Computed values

* Sc4In2O (I4/mmm): r2SCAN+rVV10 DFT (r2SCAN+rVV10) work of adhesion to the aluminum (111) surface 1.89 J/m^2, r2SCAN+rVV10 interfacial energy with Al(111) 0.13 J/m^2, Wad/W_coh with Al(111) (r²SCAN+rVV10) 0.862